According to HSE06+D3, CoO (cobalt monoxide) in P63/mmc has a theoretical band gap Eg of 3.69 eV. At the DFT (r2SCAN) level, BaRhO3 (barium rhodate) in R-3c shows a theoretical band gap Eg of 0.00 eV. According to hybrid DFT (HSE06), RbTlSe2 in I-42d has a theoretical band gap Eg of 1.21 eV. At the hybrid DFT (HSE06) level, CsInBiSb in Cmme shows a theoretical band gap Eg of 0.74 eV. According to r²SCAN+rVV10, CsIn3As2Se2 in I-4m2 has a theoretical band gap Eg of 0.78 eV. According to DFT (r2SCAN), BaRh4Ge4 in I4/m (no spin) has a theoretical band gap Eg of 0.00 eV. According to hybrid DFT (HSE06), ZnGeF6 (zinc fluorogermanate) in R3 has a theoretical band gap Eg of 7.16 eV. At the DFT (r2SCAN) level, BaZnS2 in C2/c shows a theoretical band gap Eg of 2.84 eV.